DFT results

We ran HSE06 on CdGeAsP (space group I212121) and found that its E_mix (ref. CdGeP2 and CdGeAs2, both I-42d) is 6.373 meV atom⁻¹.